DFT results

GaN, mercury substitutional on gallium, charge 0, spin 1/2, about Cs symmetry, nucleus: Ga with 4 N at 1.92 to 1.96 Å, 5.18 Å from the atom with the most spin, mean of 2 alike by PBEsol on HSE06 geometries (remark: the isotropic part lacks core polarization) -> isotropic ⁶⁹Ga hyperfine coupling a -9.18 MHz, axial ⁶⁹Ga hyperfine coupling b (A∥ = a + 2b) 2.49 MHz